Within PET-OMat-S (machine-learned potential), VTiSi4 (space group F222) is found to have a formation energy of -0.5 eV per atom.

CuRuTa2 (space group #139) was studied in DFT (LDA), where its formation energy equals -0.1 eV per atom.

B6Lu2Y (space group #166) was studied in PET-OMAD-S (machine-learned potential), where its formation energy equals -0.6 eV per atom.

Within PET-OMAD-S (machine-learned potential), NbRu2Al (space group Fm-3m) is found to have a formation energy of -0.6 eV per atom.